formula & case & theory & remark & length of the F-Si bond to the substrate [Å] & Δz above the uppermost heavy atom of the adsorbate-free surface [Å] \\
\hline
bare Si(100) in the p(2×2) buckled-dimer reconstruction & F atom (bonded to Si of the surface; one of 2 alike) of reacted F2 (split into 2 × F (on Si)), at a coverage of 0.85/nm² & r²SCAN+rVV10 & other products may be lower & 1.61 & 1.2 \\